Crystal & Symmetry & System & Functional & Result \\
\hline
MnCuP & Pnma & on the lattice of MnNiP & optB86b-vdW & net moment 0.35 μB per atom \\
MnFe5Ni6 & No. 123 & -1% isotropic strain within the (001) plane & PBEsol & volume 10.6 Å³ per atom \\